compound & space group & method & remark & result \\
\hline
CaMg2S3 & C2/c & PBEsol & - & polycrystalline P-wave velocity 7.035 km/s; aggregate shear-wave velocity V$_{S}$ 4.168 km/s; Debye temperature Θ$_{D}$ from the average sound velocity 514.2 K \\
CuPt2CoAl4 & Cmmm & LAK & - & D(E) averaged from about 0.2 eV below to about 0.2 eV above E$_{F}$ 0.375 states/eV per atom \\
PuCo2 & Fd-3m & r2SCAN & doubtful: the run may have ended in a false, metastable or unconverged electronic or spin state & E$_{form}$ 0.1 eV/atom \\
WLiNa$_{2}$O$_{3}$Cl$_{3}$ & R3, rhombohedral & r2SCAN & - & calculated lowest direct bandgap 3.840 eV \\